r2SCAN meta-GGA run on LaPdAuZn (R3m) finished: plasma frequency = 4.89 eV, rms Fermi velocity = 6.35 ×10⁵ m/s, resistivity times mean free path = 14.1 ×10⁻¹⁶ Ω m², lowest plasma frequency = 3.64 eV, highest plasma frequency = 5.41 eV, resistivity times mean free path along best axis = 12.0 ×10⁻¹⁶ Ω m²
r2SCAN meta-GGA run on WMoPt3 (C2/m, No. 12) finished: absorption of a small sphere in water (400 to 700 nm) = 9.1 μm²/μm³, absorption of a small sphere in water (700 to 1350 nm) = 3.0 μm²/μm³